Simulation summary

crystal, space group, case, method, remark, electron drift velocity under an applied field of 300 kV/cm [10⁷ cm/s], mean electron energy ⟨E⟩ (F = 300 kV/cm) [eV], mean electron velocity over the first 50 nm of travel (E = 300 kV/cm) [10⁷ cm/s], μe along the field (Monte Carlo) [cm²/Vs]
trigonal ordered Mg0.5Zn0.5O, "P3m1, No. 156", "bands: hse06, direction: fastest, kelvin: 300, field: 300, length: 50, deformation: 0.5", "ensemble Monte Carlo (on r²SCAN's valleys corrected by HSE06, with an input set by hand)", with an input chosen by hand, 1.94, 0.151, 1.84, 320